First-principles data

* tetragonal TaNbN [P4/nmm]: DFT-PBEsol density of states N(E) averaged over approximately E$_{F}$ ± 0.2 eV 0.545 states/eV per atom, Voigt–Reuss–Hill shear modulus 121.9 GPa, VRH Young's modulus 318.9 GPa, elastic modulus C$_{11}$ 467.3 GPa, elastic modulus C$_{12}$ 185.3 GPa, elastic modulus C$_{13}$ 189.0 GPa
* beta-Si$_{3}$N$_{4}$: DFT-PBE theoretical widest band gap in the vicinity of the Fermi level 4.319 eV, theoretical HOMO-LUMO energy gap ΔE$_{HL}$ 4.319 eV [measured: Si3N4 (amorphous): band gap 5.0 eV (approximate value)]
* tetragonal Pb$_{3}$SnSeTe$_{3}$ [P4/mmm], Sb at the Pb position (next to 1 Se and 5 Te), 1 in 12: DFT-PBEsol (remark: doubtful: it includes the strain energy of another functional's geometry) ΔE$_{sub}$ 0.9 eV
* rhombohedral Au$_{2}$In$_{3}$Sn [R3m], As at the Sn position, 1 in 4: PET-MAD-S 1.6 (machine-learned potential) ΔE$_{sub}$ 0.4 eV
* orthorhombic Ag$_{3}$PS$_{4}$(100) slab [Pmn2$_{1}$], 11.3 Å film: PET-OMAD-S+D3(BJ) (machine-learned potential) surface energy γ 0.7 J/m2
* trigonal SiC [P3m1], B at the C position (site 3 of 5), 1 in 20: DFT-PBEsol a-axis lattice constant 3.086 angstrom, c-axis lattice parameter 12.69 angstrom, average distance from the dopant site to its 4 nearest neighbors 1.947 angstrom, relative change in volume per atom 1.090 %
* monoclinic AlNi$_{5}$ [C2/m]: DFT-PBE net magnetic moment μ 0.1 μB per atom
* ordered In$_{0.5}$Ga$_{0.5}$Sb, (11-20)-oriented slab, about 9 Å thick, with As for the outermost Sb: DFT-PBE VBM depth below vacuum 4.9 eV